First-principles data

## LiInTa2N4 (space group I-4m2), neutral Li-on-In antisite, 32-atom cell
PBEsol results
density of states within about 0.4 eV of the Fermi level: 0.233 states/eV per atom

## AlScAs₂ (space group R-3m), germanium at the aluminum position, substituted fraction x = 1/7
PBE results
density of states within about 0.4 eV of the Fermi level: 0.237 states/eV per atom

## SnTaBa₂O₆ (space group Fm-3m)
PW91 results
density of states within about 0.4 eV of the Fermi level: 0.174 states/eV per atom

## CrN (space group I4/mmm)
PBEsol results
density of states within about 0.4 eV of the Fermi level: 0.648 states/eV per atom
largest spin moment on one atom: 1.873 μB
expt.: CrN (orthorhombic, Pnma): ordered moment 2.4 μB (for Cr)

## epsilon-W₂C
vdW-DF-C09 results
density of states within about 0.4 eV of the Fermi level: 0.578 states/eV per atom

## rock-salt VC, neutral oxygen at an interstitial site, 32 atoms/cell
PBE results
density of states within about 0.4 eV of the Fermi level: 0.464 states/eV per atom

## L12 PtFe₃, neutral vacant platinum site, 32 atoms/cell
PBEsol results
density of states within about 0.4 eV of the Fermi level: 1.115 states/eV per atom
spin polarisation near the Fermi level: -48.93 %
largest spin moment on one atom: 2.718 μB

## α′-InAg₃
r²SCAN+SOC results
remark: doubtful
density of states within about 0.4 eV of the Fermi level: 0.310 states/eV per atom